Computed values

hafnium dioxide (Pca2<sub>1</sub>), F<sub>O</sub>–F<sub>O</sub> center, q = -1, S = 1/2, 3-fold and 4-fold coordinated O sites with mean Hf–O distances of 2.10 and 2.18 Å, approximate C1 symmetry; PBEsol on HSE06 geometries (remark: this charge is never the stable one; the electron may be partly the host's own); N↑ − N↓ summed over all F atoms 0.02 electrons; N↑ − N↓ summed over all Hf atoms 0.69 electrons; N↑ − N↓ summed over all O atoms 0.29 electrons